Calculated properties

WNi in Pmma by HSE06 → N(E) within ~0.2 eV of EF 0.564 states/eV per atom, ⟨vF⟩ 4.652 10⁵ m/s
face-centered cubic Rh by LDA → N(E) within ~0.2 eV of EF 1.242 states/eV per atom, ⟨vF⟩ 6.385 10⁵ m/s
Pd₅Mn₂Sb in I4/mmm, No. 139 by vdW-DF-cx → N(E) within ~0.2 eV of EF 0.426 states/eV per atom, largest on-site spin moment 3.883 μB
Co₅Pd in P3̄m1, No. 164, keeping the Ir₅Pd lattice by r2SCAN → N(E) within ~0.2 eV of EF 1.028 states/eV per atom, spin polarisation near the Fermi level -70.32 %, largest on-site spin moment 2.104 μB